Calculated properties

compound; symmetry; theory; result
CrP4O12; C2/c, No. 15; r2SCAN+U; stiffness matrix element C46 -3.9 GPa
Co2Pd6Cu; Fmmm; r2SCAN meta-GGA; "stiffness matrix element C44 89.9 GPa; stiffness matrix element C55 94.9 GPa; stiffness matrix element C66 86.7 GPa"